Simulation summary

The (100) face of Cu₂NiAsS₄ [I-42m, tetragonal] (t_film = 13.0 Å) was studied in vdW-DF-C09, where its workfunction equals 5.06 eV.

bismuth selenide (BiSe₂) [P-1, triclinic] was studied in rVV10, where its lattice parameter along the a axis equals 4.232 Å, its unit cell dimension b equals 5.851 Å and its unit-cell edge length c equals 7.958 Å.

Fe3Al2Ge [P63/mmc] was studied in r²SCAN+rVV10, where its DOS near E_F (about ±0.4 eV) equals 0.471 states/eV per atom, its DOS spin polarization near E_F equals -15.67 % and its maximum local spin moment equals 2.095 μ_B.

quadruple perovskite Fe₄Cu₃CdO₁₂ was studied in DFT (PBEsol), where its DOS near E_F (about ±0.4 eV) equals 0.548 states/eV per atom, its DOS spin polarization near E_F equals -21.84 % and its maximum local spin moment equals 1.674 μ_B.

A neutral palladium vacancy (V_Pd) in Pd-Ni-In compound PdNiIn₄ [Fmmm, orthorhombic] (24-atom supercell) was studied in DFT (r2SCAN), where its mean outward NN displacement Δr around the defect equals -0.059 Å and its maximum host-atom displacement Δr_max equals 0.100 Å.

Within DFT (r2SCAN), gallium replacing zinc (Ga_Zn) in Cd₃ZnS₃Se [Cm, monoclinic] (1 of 4 replaced) is found to have a substitution energy E_sub of 1.31 eV.

Within r²SCAN+D3(BJ)+SOC, hexagonal LaH3O3 [P63/m] is found to have a V/N of 10.0 Å³/atom.

A neutral Zr vacancy in HfZr2Pt4Sb4 [I-42m] (33-atom cell) was studied in hybrid DFT (HSE06), where its calculated max. energy gap near E_F equals 0.618 eV and its calculated energy gap between occupied and unoccupied states equals 0.000 eV.

A neutral zirconium vacancy (V_Zr) (next to 3 Pd, 12 Zn and 1 Zr) in Zr-Pd-Zn compound Zr₃PdZn₈ [Cm, monoclinic] (36-atom supercell, referenced to the pure elements) was studied in DFT-LDA (remark: doubtful: it includes the strain energy of another functional's geometry), where its ΔE_f equals 3.46 eV.

Cs2NiBr5 [I4mm] was studied in vdW-DF-C09 (remark: doubtful: it includes the strain energy of another functional's geometry), where its E_f equals -1.50 eV/atom.

Within hybrid DFT (HSE06), titanium replacing aluminum (Ti_Al) in ordered In₀.₈Al₀.₂Sb [I-4, tetragonal] (1 of 4 replaced) (remark: doubtful: it includes the strain energy of another functional's geometry) is found to have a substitution energy E_sub of 1.09 eV.

Within DFT-LDA, tungsten replacing platinum (W_Pt) (site 1 of 2) in D0c Pt₃Al (1 of 24 replaced) is found to have a DOS near E_F (about ±0.4 eV) of 0.527 states/eV per atom.

triclinic CaGe₂O₅ was studied in DFT (r2SCAN), where its energy at which optical absorption first reaches 10 per micrometre equals 5.035 eV, its reflectivity at 589 nm equals 9.763 %, its refractive index at 589 nm equals 1.909, its imaginary part of the refractive index at 589 nm equals 0.000, its refractive index at 193 nm equals 2.176 and its imaginary part of the refractive index at 193 nm equals 0.377.

The (11-20) surface of BaVF6 [R-3m] (3.7 Å film) was studied in hybrid DFT (HSE06), where its maximum local spin moment equals 0.835 μ_B.

The (010) face of strontium vanadium oxide (SrVO₃) [P2₁/m, monoclinic] (t_film = 4.0 Å) was studied in hybrid DFT (HSE06), where its net magnetization equals 0.20 μB/atom.

Al substituting for Sn in Ba3LaSn2O9 [P-3m1] (1 in 4) was studied in vdW-DF2 (remark: doubtful: it includes the strain energy of another functional's geometry), where its substitution energy E_sub equals -2.31 eV.